When La4 Pd1 Rh1 in P4/mcc, tetragonal is calculated with PBEsol (remark: without LO-TO splitting), the highest Γ-point phonon frequency is 141 cm^-1.
When Sr2Au2Al in Fdd2 is calculated with PBEsol (remark: without LO-TO splitting), the highest Γ-point phonon frequency is 289 cm^-1.